Compound & Space group & System & Functional & Remark & Result \\
\hline
monoclinic Cu$_{2}$CdSiTeSe$_{3}$ & Cm & Si vacancy & r2SCAN with HSE06 band edges & further charges may be stable & unpaired-electron count n$_{unp}$ at a net charge of +2 0.00; unpaired-electron count n$_{unp}$ at a net charge of 0 0.00; unpaired-electron count n$_{unp}$ at a net charge of -1 1; unpaired-electron count n$_{unp}$ at a net charge of -2 2 \\
hexagonal cesium nickel sulfide Cs$_{2}$Ni$_{3}$S$_{4}$ & P6$_{3}$/mmc & O-on-S substitution, site 4e at 0 0 0.15 & r2SCAN+rVV10 with HSE06 band edges & - & unpaired-electron count n$_{unp}$ at a net charge of +1 1; unpaired-electron count n$_{unp}$ at a net charge of 0 0.00 \\
orthorhombic Zn$_{2}$GaO$_{2}$N & Cmc2$_{1}$ & Ga vacancy & r2SCAN with HSE06 band edges & - & unpaired-electron count n$_{unp}$ at a net charge of +3 0.00; unpaired-electron count n$_{unp}$ at a net charge of +1 0.00; unpaired-electron count n$_{unp}$ at a net charge of -1 2 \\
Ba4Nb2TeO12 & R3m & Nb vacancy, site 3a at 0 0 0.29 & r2SCAN with HSE06 band edges & further charges may be stable & unpaired-electron count n$_{unp}$ at a net charge of +1 0.00; unpaired-electron count n$_{unp}$ at a net charge of 0 1; unpaired-electron count n$_{unp}$ at a net charge of -5 0.00 \\